{"compound": "SeS", "space_group": "P1", "system": "+3% biaxial strain in the (010) plane", "method": "r²SCAN+D3(BJ)", "remark": "doubtful: it relaxed to a cell whose proportions differ from the given one's by over 8%", "energy relative to the unstrained cell [meV/atom]": 7.835, "mean in-plane stress, positive in tension [GPa]": 1.626}
{"compound": "LiBeAs", "space_group": "P4/nmm", "system": "+3% biaxial strain in the (100) plane, other dimensions held", "method": "PET-OMat-S (machine-learned potential)", "energy relative to the unstrained cell [meV/atom]": 11.16, "mean in-plane stress, positive in tension [GPa]": 3.663}
{"compound": "GaAl3BAs5", "space_group": "R3m", "system": "+1.5% biaxial strain in the (0001) plane, other dimensions held", "method": "GGA-PBEsol", "energy relative to the unstrained cell [meV/atom]": 5.182, "mean in-plane stress, positive in tension [GPa]": 2.554}
{"compound": "Nb6InSn", "space_group": "Pm-3", "system": "+2% uniaxial strain along [001], other dimensions held", "method": "PET-MAD-S 1.6 (machine-learned potential)", "energy relative to the unstrained cell [meV/atom]": 4.890, "uniaxial stress, positive in tension [GPa]": 4.122}